formula; space group; theory; result
tetragonal Sn3Ir4MgLa2; #115; r²SCAN; "number of electrons in occupied 5s states per Sn atom 1.4; occupied Sn 5s band centre relative to E_F -8.24 eV; number of electrons in occupied 5p states per Sn atom 2.8; occupied Sn 5p band centre relative to E_F -3.54 eV"
monoclinic V3O5F; #4; r2SCAN+U; "number of electrons in occupied 3d states per V atom 3.0; occupied V 3d band centre relative to E_F -3.57 eV; number of electrons in occupied 2p states per O atom 4.9; occupied O 2p band centre relative to E_F -4.52 eV; number of electrons in occupied 2p states per F atom 5.6; occupied F 2p band centre relative to E_F -6.51 eV"
tetragonal Al2ZnCu9; #123; r²SCAN; "number of electrons in occupied 3d states per Cu atom 9.8; occupied Cu 3d band centre relative to E_F -3.45 eV; number of electrons in occupied 3d states per Zn atom 10; occupied Zn 3d band centre relative to E_F -7.72 eV; number of electrons in occupied 3p states per Al atom 2.8; occupied Al 3p band centre relative to E_F -4.17 eV"
BiFeO4; Cmmm; r2SCAN+U; "number of electrons in occupied 6s states per Bi atom 1.0; occupied Bi 6s band center relative to the valence band maximum -9.24 eV; number of electrons in occupied 6p states per Bi atom 1.1; occupied Bi 6p band center relative to the valence band maximum -4.33 eV; number of electrons in occupied 3d states per Fe atom 5.6; occupied Fe 3d band center relative to the valence band maximum -5.66 eV"
rhombohedral Ir3MnBa2O12; #166; r²SCAN; "number of electrons in occupied 5p states per Ba atom 5.9; occupied Ba 5p band centre relative to E_F -12.37 eV; number of electrons in occupied 3d states per Mn atom 4.8; occupied Mn 3d band centre relative to E_F -3.69 eV; number of electrons in occupied 5d states per Ir atom 6.2; occupied Ir 5d band centre relative to E_F -4.41 eV"
K2PoCl8; C2/m; r2SCAN+rVV10; "number of electrons in occupied 3p states per K atom 6.0; occupied K 3p band center relative to the valence band maximum -11.53 eV; number of electrons in occupied 6p states per Po atom 2.4; number of electrons in occupied 3p states per Cl atom 5.4; occupied Cl 3p band center relative to the valence band maximum -1.47 eV"
monoclinic Pd2BaSb2; #11; r2SCAN+rVV10; "number of electrons in occupied 5p states per Ba atom 6.0; occupied Ba 5p band centre relative to E_F -13.41 eV; number of electrons in occupied 4d states per Pd atom 9.4; occupied Pd 4d band centre relative to E_F -3.18 eV; number of electrons in occupied 5s states per Sb atom 1.7; occupied Sb 5s band centre relative to E_F -9.48 eV"
orthorhombic In4PdEu; #63; r²SCAN; "number of electrons in occupied 5d states per Eu atom 1.8; occupied Eu 5d band centre relative to E_F -2.64 eV; number of electrons in occupied 4f states per Eu atom 6.8; occupied Eu 4f band centre relative to E_F -0.43 eV; number of electrons in occupied 4d states per Pd atom 9.3; occupied Pd 4d band centre relative to E_F -3.42 eV"
orthorhombic ScY2Te; #38; r2SCAN+rVV10; "number of electrons in occupied 5p states per Te atom 4.4; occupied Te 5p band centre relative to E_F -4.57 eV"
monoclinic NaLi2FeCO7P; #4; r2SCAN+U; "number of electrons in occupied 3d states per Fe atom 6.2; occupied Fe 3d band center relative to the valence band maximum -3.22 eV; number of electrons in occupied 2p states per C atom 1.4; occupied C 2p band center relative to the valence band maximum -7.28 eV; number of electrons in occupied 3p states per P atom 1.1; occupied P 3p band center relative to the valence band maximum -6.77 eV"
monoclinic ZrBeAcN3; #11; r²SCAN; "number of electrons in occupied 6d states per Ac atom 1.3; occupied Ac 6d band center relative to the valence band maximum -2.61 eV; number of electrons in occupied 5f states per Ac atom 0.4; occupied Ac 5f band center relative to the valence band maximum -1.93 eV; number of electrons in occupied 4d states per Zr atom 2.0; occupied Zr 4d band center relative to the valence band maximum -2.74 eV"
orthorhombic Mn8Ba8O23; #38; r2SCAN+U; "number of electrons in occupied 5p states per Ba atom 5.9; occupied Ba 5p band center relative to the valence band maximum -10.95 eV; number of electrons in occupied 3d states per Mn atom 4.9; occupied Mn 3d band center relative to the valence band maximum -3.75 eV; number of electrons in occupied 2p states per O atom 5.1; occupied O 2p band center relative to the valence band maximum -2.51 eV"
orthorhombic Bi2SnMg6; #71; r2SCAN+rVV10; "number of electrons in occupied 6p states per Bi atom 4.8; occupied Bi 6p band centre relative to E_F -3.65 eV"
tetragonal RuMnHf2; #123; r²SCAN; "number of electrons in occupied 5d states per Hf atom 3.0; occupied Hf 5d band centre relative to E_F -2.47 eV; number of electrons in occupied 3d states per Mn atom 5.7; occupied Mn 3d band centre relative to E_F -2.21 eV; number of electrons in occupied 4d states per Ru atom 7.4; occupied Ru 4d band centre relative to E_F -2.76 eV"
rhombohedral AgY8Ge3Te4; #166; r2SCAN+rVV10; "number of electrons in occupied 4d states per Y atom 2.0; occupied Y 4d band centre relative to E_F -2.54 eV; number of electrons in occupied 4d states per Ag atom 9.7; occupied Ag 4d band centre relative to E_F -5.56 eV; number of electrons in occupied 4s states per Ge atom 1.4; occupied Ge 4s band centre relative to E_F -8.11 eV"
tetragonal AlInCu2Pd2Zr2; #115; r²SCAN; "number of electrons in occupied 5s states per In atom 1.1; occupied In 5s band centre relative to E_F -6.40 eV; number of electrons in occupied 5p states per In atom 2.6; occupied In 5p band centre relative to E_F -2.92 eV; number of electrons in occupied 3p states per Al atom 2.6; occupied Al 3p band centre relative to E_F -2.97 eV"
C7H15BF3N3O3S; P-1; r2SCAN+rVV10; "number of electrons in occupied 2p states per F atom 5.1; occupied F 2p band center relative to the valence band maximum -5.71 eV"
Li4Co3V(PO4)4; Pm; r2SCAN+U; "number of electrons in occupied 2p states per O atom 5.1; occupied O 2p band center relative to the valence band maximum -5.94 eV"
hexagonal AuK3Cs2P2; #194; r2SCAN+rVV10; "number of electrons in occupied 3p states per P atom 4.6; occupied P 3p band center relative to the valence band maximum -1.22 eV"
rhombohedral Ag4Rb3Br9; #166; r2SCAN+rVV10; "number of electrons in occupied 4p states per Rb atom 6.0; occupied Rb 4p band centre relative to E_F -10.48 eV; number of electrons in occupied 4d states per Ag atom 9.8; occupied Ag 4d band centre relative to E_F -3.26 eV; number of electrons in occupied 4p states per Br atom 5.6; occupied Br 4p band centre relative to E_F -2.43 eV"
monoclinic KMn(HCO2)3; #15; r2SCAN+U; "number of electrons in occupied 2p states per C atom 1.9; occupied C 2p band center relative to the valence band maximum -7.09 eV; number of electrons in occupied 2p states per O atom 4.8; occupied O 2p band center relative to the valence band maximum -4.22 eV"
triclinic C28H32Cl2MnN8O2; #2; r2SCAN+rVV10; "number of electrons in occupied 2p states per C atom 2.7; occupied C 2p band center relative to the valence band maximum -6.34 eV; number of electrons in occupied 2p states per O atom 5.1; occupied O 2p band center relative to the valence band maximum -5.94 eV; number of electrons in occupied 3p states per Cl atom 5.7; occupied Cl 3p band center relative to the valence band maximum -2.29 eV"
tetragonal Cu4PdMg5; #123; r²SCAN; "number of electrons in occupied 4d states per Pd atom 9.7; occupied Pd 4d band centre relative to E_F -3.23 eV; number of electrons in occupied 3d states per Cu atom 9.9; occupied Cu 3d band centre relative to E_F -3.15 eV"
cubic PuKO3; #221; r2SCAN+U; "number of electrons in occupied 2p states per O atom 4.7; occupied O 2p band center relative to the valence band maximum -2.20 eV"
monoclinic Mn5La4Si4O22; #12; r2SCAN+U; "number of electrons in occupied 3p states per Si atom 0.9; occupied Si 3p band center relative to the valence band maximum -5.84 eV; number of electrons in occupied 2p states per O atom 5.0; occupied O 2p band center relative to the valence band maximum -4.07 eV"
monoclinic AuPt4Ba8; #8; r²SCAN; "number of electrons in occupied 5p states per Ba atom 6.0; occupied Ba 5p band centre relative to E_F -14.14 eV; number of electrons in occupied 5d states per Pt atom 9.5; occupied Pt 5d band centre relative to E_F -2.87 eV; number of electrons in occupied 5d states per Au atom 9.9; occupied Au 5d band centre relative to E_F -4.35 eV"
Heusler LuCu2In; Fm-3m; r²SCAN; "number of electrons in occupied 5s states per In atom 1.1; occupied In 5s band centre relative to E_F -6.36 eV; number of electrons in occupied 5p states per In atom 2.7; occupied In 5p band centre relative to E_F -2.87 eV"
monoclinic Pt6Ni2Ge; #12; r²SCAN; "number of electrons in occupied 3d states per Ni atom 8.7; occupied Ni 3d band centre relative to E_F -2.11 eV; number of electrons in occupied 5d states per Pt atom 9.0; occupied Pt 5d band centre relative to E_F -3.66 eV; number of electrons in occupied 4s states per Ge atom 1.4; occupied Ge 4s band centre relative to E_F -10.04 eV"
monoclinic C14H8N2O4; #7; r2SCAN+rVV10; "number of electrons in occupied 2p states per C atom 2.6; occupied C 2p band center relative to the valence band maximum -4.78 eV; number of electrons in occupied 1s states per H atom 0.7; occupied H 1s band center relative to the valence band maximum -5.55 eV; number of electrons in occupied 2p states per O atom 4.6; occupied O 2p band center relative to the valence band maximum -3.06 eV"
NbCr4Sn; F-43m; r²SCAN; "number of electrons in occupied 5p states per Sn atom 2.8; occupied Sn 5p band centre relative to E_F -4.27 eV"
orthorhombic Zn5AuBa2; #63; r²SCAN; "number of electrons in occupied 5p states per Ba atom 6.0; occupied Ba 5p band centre relative to E_F -13.76 eV; number of electrons in occupied 5d states per Au atom 9.8; occupied Au 5d band centre relative to E_F -4.55 eV; number of electrons in occupied 3d states per Zn atom 10; occupied Zn 3d band centre relative to E_F -7.37 eV"
hexagonal Zr2CAs; #194; r²SCAN; "number of electrons in occupied 4d states per Zr atom 2.9; number of electrons in occupied 2p states per C atom 3.3; occupied C 2p band centre relative to E_F -3.00 eV; number of electrons in occupied 4s states per As atom 1.5; occupied As 4s band centre relative to E_F -10.95 eV; number of electrons in occupied 4p states per As atom 3.8"